Calculated properties

crystal  symmetry  system  theory  result
AlAsGa2Te3  Cc, No. 9  -  HSE06  theoretical least direct gap 1.54 eV; theoretical band gap with spin-orbit coupling 1.24 eV; density 5.09 g/cm³; energy above competing phases 23 meV/atom
Au3Bi5Cs2(321) slab  Ibam, No. 72  -  r2SCAN+rVV10  work function 3.55 eV
AsNiZr2  P21/m, No. 11  -  r2SCAN  shear modulus 82 GPa; Young's modulus 208 GPa
AsGe2Te6  C2/c, No. 15  point defect C(i)  r2SCAN+rVV10  binding energy of one added C atom -2.09 eV; volume that one added C atom takes up 38.5 Å³; change of the cell's net moment with one C atom added 0.00 μB
Cu10MgY(01-12) slab  R3m, No. 160  -  r2SCAN  surface energy 1.43 J/m2
Hg2Mg3Se5  I-4m2, No. 119  -  r2SCAN+rVV10  density 5.31 g/cm³; energy above competing phases 29 meV/atom; cohesive energy 2.99 eV/atom
Be3Co4Ta  P4/mmm, No. 123  -  r2SCAN  elongation of the equilibrium shape 1; flatness of the equilibrium shape 1.01; share of the equilibrium shape on its main form of face 31 %; mean surface energy of the equilibrium shape 3.01 J/m²; formation energy of a 5 nm particle 0.035 eV per atom; sphericity of the equilibrium shape 0.95
BeGeSb2  I-42d  -  HSE06 with spin-orbit coupling  theoretical band gap 0.31 eV